Simulation summary

Boltzmann equation in r2SCAN predicts that Al₄As₄CdSe (R3m, no. 160) has a wave-like tunneling fraction of the lattice thermal conductivity at 300 K from the Boltzmann transport equation with r2SCAN of 0.63 %, a ratio of largest to smallest principal lattice thermal conductivity at 300 K from the phonon Boltzmann equation at the r²SCAN level of 3.88, a lowest principal lattice thermal conductivity at 300 K from the phonon Boltzmann equation with r2SCAN force constants of 5.43 W m-1 K-1, a mean phonon Γ/ω at 300 K (r2SCAN BTE) of 0.62 %, a lattice thermal conductivity (κ_xx + κ_yy + κ_zz)/3 at 300 K (r2SCAN, BTE) of 15.84 W m-1 K-1 and a r2SCAN orientationally averaged lattice thermal conductivity κ_lat for 20 nm grains at 300 K of 3.98 W m-1 K-1.
DFT (r2SCAN) gives Ag₆MnSe₈Ta (F4̄3m, no. 216) a maximum local magnetic moment of 2.89 μB, a J_s of 0.00 T and an energy gain of the FM state over the most stable alternative spin configuration of -11 meV per magnetic atom.
r2SCAN+U gives manganese orthotitanate (Imma, no. 74) a crystallographic density D_x of 4.51 g/cm^3 and an energy relative to competing phases of 25 meV atom⁻¹. When Mn2TiO4 (β, cubic spinel, Fd-3m) is measured, the density is 4.49 g/cm³ (X-ray density).
anisotropic Eliashberg theory in r2SCAN predicts that Mo7Tc (Im-3m) has an anisotropic Migdal–Eliashberg critical temperature T_c calculated with r²SCAN of 8.3 K.